Simulation summary

PBEsol ΔSCF on r2SCAN+rVV10 geometries predicts that a surface Co atom (bonded to 9 Co, and to Cl of the adsorbate; 0.1 Å above the adsorbate-free surface's top heavy atom; one of 8 alike) beside the adsorbed product of the step TaCl5 → TaCl4* + Cl* on bare Co(0001) surface (θ = 1.19 nm⁻²) (remark: its lab check passed, but had no case like this; the product may have lower forms; about the mean of a spin-split line) has a XPS chemical shift of Co 2p3/2 from the substrate component of -0.22 eV.